Computed values

formula; system; theory; remark; net Nb growth per cycle (400 °C) [atoms/nm²]; net Si growth per cycle (400 °C) [atoms/nm²]
thermal ALD cycle NbBr₅ → purge → SiH₃CH₃ → purge for NbSi₂ on the Si-terminated (101̄2) surface of NbSi₂; doses: 10 Pa for 2 s then 100 Pa for 10 s, with 5 s purges; a mean-field microkinetic model on RPBE//rev-vdW-DF2 (worse than guessing on published processes); "this model missed its lab check; some by-products' volatility is assumed; saturation is unsure, as dense layers rebuild the surface; etching, with solid C favoured; that may be false, as this functional puts deposition too far uphill; the amount may depend on the film's assumed reach"; -5.0; -10